- dissociative electron attachment to gas-phase InBr3(CO) yielding InBr2(CO)⁻ + Br: CCSD(T)//ωB97X-D3(BJ) (remark: not checked against measurements) thermodynamic energy threshold E_thr at 0 K -0.01 eV
- the gas-phase dissociative electron attachment e⁻ + GeHBr → GeH⁻ + Br: B2GP-PLYP-D3(BJ)//ωB97X-D3(BJ) (remark: not checked against measurements) thermodynamic energy threshold E_thr at 0 K 2.37 eV